{"compound": "westerveldite (iron arsenide)", "method": "DFT-LDA", "remark": "doubtful", "density of states N(E) averaged over approximately E_F ± 0.2 eV [states/eV per atom]": 0.484}
{"compound": "GaCdInO4", "space_group": "R3m, #160", "system": "P = 7.5 GPa", "method": "r²SCAN", "CBM effective mass [m0]": 0.21}
{"compound": "ordered MgSe0.25Te0.75", "space_group": "P4mm, #99", "method": "rev-vdW-DF2", "E_form [eV per atom]": -0.88}
{"compound": "ordered Mg0.5Hg0.5Te", "space_group": "Fd-3m, #227", "method": "DFT-LDA", "remark": "doubtful: it includes the strain energy of another functional's geometry", "E_form [eV per atom]": -0.36}